Simulation summary

Crystal; Symmetry; Case; Functional; Maximum long-time d-shell magnetic moment in the paramagnetic phase [μB]; Largest instantaneous d-electron local moment [μB]; QP mass enhancement
tetragonal MgCo2Pb; #123; -; PBEsol+DMFT; 0.287; 1.361; 1.704
Nb2C; P-3m1; +1.5% biaxial strain in the (10-10) plane; PBEsol+DMFT; 0.071; 1.684; 1.081